Calculated properties

A substitutional In impurity at the Mo site (In_Mo) in molybdenum diphosphide [No. 36] (substituted fraction x = 1/12) was studied in DFT (PBEsol), where its density of states within about 0.4 eV of the Fermi energy equals 0.250 states/eV per atom.
Within DFT (PBEsol), Co substituting for Ni in NiSi2 [I4/mmm] (under -0.75% of biaxial strain in the (001) plane, 1 in 8) is found to have a density of states within about 0.4 eV of the Fermi energy of 0.258 states/eV per atom.
A neutral native Ni interstitial (Niᵢ) in yttrium nickel telluride Y₂Ni₂Te [No. 187] (periodic cell with 35 atoms) was studied in r²SCAN+rVV10, where its density of states within about 0.4 eV of the Fermi energy equals 0.798 states/eV per atom.
Within DFT (PBEsol), intermetallic Ti₅VRh₆ [No. 71] is found to have a density of states within about 0.4 eV of the Fermi energy of 0.765 states/eV per atom, an isotropic shear modulus μ (Hill approximation) of 78.21 GPa, an aggregate Young's modulus Y (VRH) of 209.4 GPa, a ν (Hill average) of 0.339, a longitudinal wave speed c_L in a polycrystal of 6.024 km s⁻¹ and a polycrystalline transverse sound velocity of 2.974 km s⁻¹.
Within hybrid DFT (HSE06), TaTi₃C₂N₂ [No. 166] is found to have a density of states within about 0.4 eV of the Fermi energy of 0.299 states/eV per atom.
Within hybrid DFT (HSE06), a neutral Co vacancy (V_Co) in intermetallic Co₂In₃ [No. 164] (periodic cell with 30 atoms) is found to have a density of states within about 0.4 eV of the Fermi energy of 0.250 states/eV per atom, a spin polarization near the Fermi level of -21.53 % and a largest single-site spin moment (m_max) of 1.811 μB.
Fe substituting for Ru in Ti6RuCo3Cu2 [P4mm] (1 in 4) was studied in vdW-DF2, where its density of states within about 0.4 eV of the Fermi energy equals 1.138 states/eV per atom, its spin polarization near the Fermi level equals 7.66 % and its largest single-site spin moment (m_max) equals 0.808 μB.
Within optB88-vdW, a neutral native La interstitial (Laᵢ) in lanthanum palladium silicide La₂PdSi₃ [No. 191] (periodic cell with 24 atoms) is found to have a density of states within about 0.4 eV of the Fermi energy of 0.428 states/eV per atom.